Simulation summary

Calculations on the Ca–Ca complex (CaAl–CaAl) in aluminum nitride (AlN) (q = 0, S = 1, approximate C1 symmetry) with DD-PBE0 on HSE06 geometries yield a sum of Al atomic spin populations of -0.01 electrons, a sum of Ca atomic spin populations of 0.10 electrons and a sum of N atomic spin populations of 1.91 electrons.